Computed values

r²SCAN-L predicts that a neutral Se-on-Rh antisite defect (Se_Rh) in LaRh₆Se₈ (space group #148) (30-atom supercell, referenced to the pure elements) (remark: doubtful: it includes the strain energy of another functional's geometry) has a formation energy of 1.59 eV.
HSE06 predicts that a neutral Zn vacancy in YRuZn2 (space group I4/mmm) (32-atom cell, from the pure elements) (remark: doubtful: it includes the strain energy of another functional's geometry) has a formation energy of 0.89 eV.
r²SCAN+D3(BJ) predicts that a neutral Mg vacancy (V_Mg) in CsRbMgSn (space group #38) (32-atom supercell, referenced to the pure elements) has a formation energy of 1.45 eV.
PBEsol predicts that a neutral Pd vacancy (V_Pd) (4-fold site) in Y₂IrPd₃Ga₄ (space group #115) (30-atom supercell, referenced to the pure elements) has a formation energy of 1.83 eV.